According to DD-PBE0, an O vacancy in amorphous In-Si oxide (In:Si = 5:1) (Fermi level at the conduction band minimum, against ½O2) (remark: a learned potential made the glass; not checked against measurements) has a σ of the defect formation energy E^f over all sampled sites for q = +2 of 0.79 eV.
According to HSE06 (relaxed in HSE06), a single H substituting for one O in amorphous In–Sn oxide of composition In:Sn = 5:1 (E_F at the CBM, chemical potentials referenced to ½O2 and ½H2) (remark: a learned potential made the glass; not checked against measurements; some of its traps are shallow in r2SCAN, and may ionise in a larger cell; at some sites another trap is over 1 eV lower) has a σ of the defect formation energy E^f over all sampled sites for q = -1 of 0.77 eV.
At the DD-PBE0 level, one H substituting for O in amorphous In-Ga-Mg oxide (In:Ga:Mg = 1:1:1) (E_F at the CBM, chemical potentials referenced to ½O2 and ½H2) (remark: a learned potential made the glass; not checked against measurements) shows a σ of the defect formation energy E^f over all sampled sites for q = +1 of 0.44 eV.
At the r2SCAN level, V_O defect in amorphous In-W-Zn oxide, In/W/Zn = 3/1/2 (E_F at the CBM, referenced to ½O2) (remark: a learned potential made the glass; not checked against measurements; single trapped electrons weren't searched, and may be lower in hybrids; some of its traps are shallow in r2SCAN, and may ionise in a larger cell; at some sites another trap is over 1 eV lower) shows a σ of the defect formation energy E^f over all sampled sites for q = 0 of 0.46 eV.